| compound | case | functional | remark | energy penalty for interstitial occupancy by O relative to its most stable state there [eV] |
|---|---|---|---|---|
| O diffusion along the metastable form of the coincidence interface of Mo(110) with two sheets of graphene | 16:22 coincidence cell, 6.2° rotation, graphene strained -0.1% and -2.6% | rev-vdW-DF2 | the same calculation in r2SCAN missed its lab check; an idealized interface; some host atoms leave their sites in the lowest form; the clean interface may be only metastable | 0.00 |
| O diffusion along the coincidence interface of Cu(111) with Ti(0001) | matched at 4:3 surface cells, rotated by 30°, Ti strained by -0.6% and -0.6% | r2SCAN | this method missed its lab check; an idealized interface; the defect probably lies lower away from the interface; a lower state lies just beyond the searched zone | 0.00 |